Simulation summary

According to GGA-PBE, the (11-20) surface of WMo2 (P-3m1) (6.7 Å film) (remark: doubtful) has an electronic DOS in a window of about ±0.2 eV centered on the Fermi energy of 0.911 states/eV per atom.

According to PBE+D3(BJ), a freestanding sheet of 3R-niobium diselenide (#160) (2 layers thick) has an electronic DOS in a window of about ±0.2 eV centered on the Fermi energy of 0.874 states/eV per atom.

According to GGA-PBEsol, Sn substituting for Nb in rock-salt NbC (Fm-3m) (1 in 16) has a cell length a of 4.466 Å, an average bond length at the dopant site (6 nearest neighbors) of 2.256 Å and a relative change in volume per atom of 1.220 %.

According to GGA-PBEsol, A15 AuTa3 (remark: doubtful) has an electronic DOS in a window of about ±0.4 eV centered on the Fermi energy of 1.082 states/eV per atom.

At the GGA-PBEsol level, Sn substituting for Sc (next to 1 Sb, 1 Sc and 7 Te) in ordered ScSbSe0.5Te2.5 (#8) (1/6 substitution) shows a cell length a of 14.53 Å, a b of 3.999 Å, a cell length c of 9.643 Å, an average bond length at the dopant site (9 nearest neighbors) of 3.285 Å and a relative change in volume per atom of 3.657 %.

According to HSE06@PBE, a freestanding sheet of r-boron nitride (1 monolayer) has an EA of 0.98 eV. Experimentally, BN (cubic, F-43m) has an electron affinity of -0.3 eV.

According to r²SCAN, N substituting for O in fluorite thoria (1/16 substitution) has a cell length a of 5.611 Å, an average bond length at the dopant site (4 nearest neighbors) of 2.435 Å and a relative change in volume per atom of 0.478 %.

According to RPBE, a (100)-oriented NiPtSi2 surface (#31) (film 5.3 angstroms in thickness) has a workfunction of 4.56 eV.

According to GGA-PBE, a neutral vanadium self-interstitial in NiVSi (#216) (24-atom supercell, referenced to the pure elements) has an energy of formation of 0.39 eV.

According to PET-OMat-S+D3(BJ) (machine-learned potential), Cu substituting for Cd in ordered Mg0.75Cd0.25S (#160) (-1.5% biaxial strain in the (111) plane, 1/4 doping) has a substitutional energy of 1.52 eV.

According to MACE-MPA-0 (machine-learned potential), MoTiW2Si8 (#2) has a K0 of 239 GPa.

According to TPSS, Li3NbTe2S2 (Cmm2) has an average volume per atom of 32.6 A^3/atom.